With PET-MAD-S 1.6 (machine-learned potential), we obtain for trigonal barium zincate (BaZnO2) [P3121] (-1% uniaxial deformation along [1-100]) a strain energy of 0.381 meV atom⁻¹ and a uniaxial normal stress (compression negative) of -0.737 GPa.

Calculations on Ag4Cl3Br [I-42m] (+1.5% uniaxial strain along [001]) with GGA-PBEsol yield a strain energy of 0.073 meV atom⁻¹ and a uniaxial normal stress (compression negative) of 0.060 GPa.

Calculations on TiPt2S3Se3 [Cm] (-2.25% biaxial strain in the (001) plane) with r2SCAN+D3(BJ)-ATM yield a strain energy of 11.46 meV atom⁻¹ and a mean in-plane stress σ∥ (positive = tensile) of -3.999 GPa.

Calculations on rhombohedral MgIn2SnO6 [R3] (-0.5% uniaxial deformation along [1-100]) with r²SCAN yield a strain energy of 0.202 meV atom⁻¹ and a uniaxial normal stress (compression negative) of -1.085 GPa.

With r2SCAN+D3(BJ), we obtain for monoclinic InAlGa2TeSe3 [Cm] (+0.8% (100) biaxial strain) a strain energy of 1.075 meV atom⁻¹ and a mean in-plane stress σ∥ (positive = tensile) of 0.771 GPa.

With SG4, we obtain for tetragonal MgZnTe2 [I-42d] (under biaxial strain of +1% in the (110) plane, other dimensions fixed) a strain energy of 1.680 meV atom⁻¹ and a mean in-plane stress σ∥ (positive = tensile) of 0.932 GPa.

Calculations on trigonal In5AlAs2Sb4 [P3m1] (-1% (0001) biaxial strain) with r²SCAN yield a strain energy of 2.040 meV atom⁻¹ and a mean in-plane stress σ∥ (positive = tensile) of -1.040 GPa.

Calculations on monoclinic Sn2Pt2S7Te [Cm] (sheared by +3.6% between the [001] and [010] axes) with PET-MAD-S 1.6 (machine-learned potential) yield a strain energy of 1.974 meV atom⁻¹ and a shearing stress of 0.749 GPa.

With GGA-PBEsol, we obtain for Li2Zn2AsP [Cm] (+2.4% uniaxial strain along [100]) a strain energy of 2.892 meV atom⁻¹ and a uniaxial normal stress (compression negative) of 2.470 GPa.

With GGA-PBEsol, we obtain for Ag2B2TeS2Se [C2] (+3.6% biaxial strain in the (001) plane, other dimensions held) a strain energy of 23.07 meV atom⁻¹ and a mean in-plane stress σ∥ (positive = tensile) of 5.332 GPa.

Calculations on orthorhombic Ca3SnF2 [Cmcm] (+1.6% (001) biaxial strain) with WC yield a strain energy of 2.715 meV atom⁻¹ and a mean in-plane stress σ∥ (positive = tensile) of 1.183 GPa.

Calculations on cubic Co3NiSi8 [Pm-3m] (+3% (110) biaxial strain) with PET-OMAD-S (machine-learned potential) yield a strain energy of 20.00 meV atom⁻¹ and a mean in-plane stress σ∥ (positive = tensile) of 7.625 GPa.

With PBEsol+D3(BJ), we obtain for trigonal InAlP2 [P3m1] (+1.5% (0001) biaxial strain) a strain energy of 5.093 meV atom⁻¹ and a mean in-plane stress σ∥ (positive = tensile) of 2.357 GPa.

With optB86b-vdW, we obtain for hexagonal perovskite barium nickelate (under biaxial strain of +1.5% in the (10-10) plane, other dimensions fixed) a strain energy of 3.700 meV atom⁻¹ and a mean in-plane stress σ∥ (positive = tensile) of 3.467 GPa.

Calculations on orthorhombic Si3Se4 [Pbam] (-1.6% uniaxial deformation along [010]) with r²SCAN yield a strain energy of 5.139 meV atom⁻¹ and a uniaxial normal stress (compression negative) of -1.536 GPa.

Calculations on MgAl2O4 [Cmcm] (+2.25% uniaxial strain along [100], other dimensions held) with GGA-PBEsol yield a strain energy of 6.147 meV atom⁻¹ and a uniaxial normal stress (compression negative) of 9.929 GPa.

Calculations on orthorhombic Ca2SnSe2S [Imm2] (+0.75% (001) biaxial strain) with MACE-MPA-0 (machine-learned potential) yield a strain energy of 0.814 meV atom⁻¹ and a mean in-plane stress σ∥ (positive = tensile) of 0.651 GPa.

Calculations on kesterite CZTS (+1.2% (001) biaxial strain) with r²SCAN yield a strain energy of 1.527 meV atom⁻¹ and a mean in-plane stress σ∥ (positive = tensile) of 1.012 GPa.

With GGA-PBEsol, we obtain for tetragonal Cs4TlBr5 [I4] (-0.5% (001) biaxial strain) a strain energy of 0.245 meV atom⁻¹ and a mean in-plane stress σ∥ (positive = tensile) of -0.179 GPa.

Calculations on YSc3O8 [Cm] (+1.6% biaxial strain in the (010) plane, other dimensions held) with GGA-PBEsol yield a strain energy of 6.953 meV atom⁻¹ and a mean in-plane stress σ∥ (positive = tensile) of 6.148 GPa.

Calculations on rhombohedral potassium niobate (+1% (0001) biaxial strain) with GGA-PBEsol yield a strain energy of 2.243 meV atom⁻¹ and a mean in-plane stress σ∥ (positive = tensile) of 2.728 GPa.

Calculations on B8 barium oxide (+1.2% uniaxial deformation along [1-100]) with r²SCAN yield a strain energy of 0.691 meV atom⁻¹ and a uniaxial normal stress (compression negative) of 0.903 GPa.

Calculations on orthorhombic Cu2SiS3 [Imm2] (under biaxial strain of -2.25% in the (010) plane, other dimensions fixed) with LDA yield a strain energy of 13.70 meV atom⁻¹ and a mean in-plane stress σ∥ (positive = tensile) of -5.864 GPa.

With MACE-MPA-0 (machine-learned potential), we obtain for orthorhombic Ge2N2O [Cmc21] (uniaxial strain ∥ [010]: +3%, transverse dimensions constant) a strain energy of 4.853 meV atom⁻¹ and a uniaxial normal stress (compression negative) of 3.736 GPa.

With GGA-PBEsol, we obtain for tetragonal Mg4SSe2Te [P-4m2] (-1.6% uniaxial deformation along [110]) a strain energy of 0.533 meV atom⁻¹ and a uniaxial normal stress (compression negative) of -0.385 GPa.

Calculations on zinc-blende gallium antimonide (-3% (110) biaxial strain) with GGA-PBEsol yield a strain energy of 18.07 meV atom⁻¹ and a mean in-plane stress σ∥ (positive = tensile) of -3.462 GPa.

With rSCAN, we obtain for hexagonal zinc telluride (ZnTe) [P6422] (sheared by +4.5% between the [0001] and [1-100] axes) a strain energy of 4.910 meV atom⁻¹ and a shearing stress of 1.433 GPa.

Calculations on monoclinic Mg2BrI3 [Pm] (+1.5% uniaxial deformation along [010]) with rVV10 yield a strain energy of 0.897 meV atom⁻¹ and a uniaxial normal stress (compression negative) of 0.593 GPa.

With PET-OMAD-S+D3(BJ) (machine-learned potential), we obtain for AlBAs2 [P-4m2] (+0.5% biaxial strain in the (001) plane) a strain energy of 0.417 meV atom⁻¹ and a mean in-plane stress σ∥ (positive = tensile) of 0.758 GPa.

With r2SCAN+rVV10, we obtain for orthorhombic AgTlTe [Pnma] (-0.8% (001) biaxial strain) a strain energy of 0.318 meV atom⁻¹ and a mean in-plane stress σ∥ (positive = tensile) of -0.235 GPa.

Calculations on Sc2GaN3 [Immm] (-1.2% biaxial strain in the (001) plane) with GGA-PBEsol yield a strain energy of 4.886 meV atom⁻¹ and a mean in-plane stress σ∥ (positive = tensile) of -5.880 GPa.

Calculations on zinc-blende SiGe [F-43m] (+2% biaxial strain in the (110) plane) with Tersoff (force field) yield a strain energy of 9.720 meV atom⁻¹ and a mean in-plane stress σ∥ (positive = tensile) of 3.545 GPa.